1. amorphous InGaZnO4 of low density (4.75 g/cm³), O atom (bonded to 1 In and 2 Ga; 2.67 Å from the defect) at an O vacancy holding one H (charge +1; as H on metal; the missing O was bonded to 2 In and 1 Ga; nearest metals Ga at 1.9 Å, In at 2.1 Å, In at 2.5 Å, Ga at 3.3 Å and In at 3.7 Å): r2SCAN (remark: not checked against measurements; a learned potential made the glass; without the cell's charged background, about 0.2 eV higher per unit of positive charge; with the core hole its sign may differ) initial-state O 1s core-level shift (CLS) from the mean O binding energy in the defect-free film 0.22 eV, ΔE$_{B}$(O 1s, initial state) with respect to the same site in the defect-free cell 0.27 eV